DFT results

- half-Heusler TiCoSb (#216), V_Ti^{0} center, cell size N_atoms = 24: PBEsol (remark: doubtful) total magnetic moment per cell 2 Bohr magnetons
- tetragonal AlB3N4 (#115), Hg_B center (site 2 of 2), Hg doping level: 16.7%: LDA (remark: doubtful) total magnetic moment per cell 0.486 Bohr magnetons, maximum site-projected spin moment 0.070 Bohr magnetons
- α-Ge3N4, S_N center (site 3 of 4), on 1 of 16 sublattice sites: r2SCAN+D3(BJ) total magnetic moment per cell 1 Bohr magnetons, maximum site-projected spin moment 0.136 Bohr magnetons
- cubic Rb2S, I_S center, I doping level: 6.25%: PBEsol (remark: doubtful: the moment doesn't fit the electron count, so bands are partly filled on this k-mesh) total magnetic moment per cell 0.750 Bohr magnetons, maximum site-projected spin moment 0.005 Bohr magnetons
- Ge3Si3N8 (P-6), neutral Ge vacancy, 28-atom cell: WC total magnetic moment per cell 3.947 Bohr magnetons, maximum site-projected spin moment 0.814 Bohr magnetons
- GaN, V_Ga^{0} center, biaxial ε∥ = +4.5% on (0001), 36 atoms/cell: LDA total magnetic moment per cell 2.939 Bohr magnetons, maximum site-projected spin moment 0.241 Bohr magnetons
- chalcopyrite AgGaSe2 (#122), Sb_Se center, Sb doping level: 25%: PBEsol (remark: doubtful: the moment doesn't fit the electron count, so bands are partly filled on this k-mesh) total magnetic moment per cell 0.508 Bohr magnetons, maximum site-projected spin moment 0.095 Bohr magnetons
- monoclinic ordered Hf0.25Ti0.75O2 (#3), F_O center (site 3 of 4), F doping level: 12.5%: r²SCAN total magnetic moment per cell 1 Bohr magnetons, maximum site-projected spin moment 0.497 Bohr magnetons
- monoclinic ordered In0.5Al0.5N (#8), Zn_Al center (site 1 of 3), on 1 of 9 sublattice sites: r²SCAN total magnetic moment per cell 1 Bohr magnetons, maximum site-projected spin moment 0.199 Bohr magnetons
- rhombohedral ordered Ge0.125Si0.875 (#160), Co_Si center (site 7 of 7), on 1 of 28 sublattice sites: PBEsol (remark: doubtful: the moment doesn't fit the electron count, so bands are partly filled on this k-mesh) total magnetic moment per cell 0.778 Bohr magnetons, maximum site-projected spin moment 0.379 Bohr magnetons
- monoclinic Mo4GaSe4S4 (#8), V_S^{0} center (site 3 of 3), cell size N_atoms = 26: PBEsol total magnetic moment per cell 0.594 Bohr magnetons, maximum site-projected spin moment 0.094 Bohr magnetons
- monoclinic ordered Ga0.6Al0.4P (#8), V_P^{0} center (site 2 of 5), cell size N_atoms = 30: r²SCAN (remark: doubtful) total magnetic moment per cell 1 Bohr magnetons
- CdZnO2 (P3m1), Fe substituting for Zn (site 2 of 3), 1 in 9: PW91 (remark: doubtful: the moment doesn't fit the electron count, so bands are partly filled on this k-mesh) total magnetic moment per cell 4.874 Bohr magnetons, maximum site-projected spin moment 3.884 Bohr magnetons
- M'-YTaO4 (#13), V_Y^{0} center, cell size N_atoms = 24: PBE total magnetic moment per cell 3 Bohr magnetons, maximum site-projected spin moment 0.311 Bohr magnetons
- YLuTa2O8 (P2), Hf substituting for Ta (site 2 of 2), 1 in 4: r²SCAN total magnetic moment per cell 1 Bohr magnetons, maximum site-projected spin moment 0.225 Bohr magnetons
- Na2Ti3Cl8 (R3m), neutral Na vacancy (site 1 of 2), 26-atom cell: r²SCAN (remark: doubtful: two programs disagree under PBEsol) total magnetic moment per cell 1.003 Bohr magnetons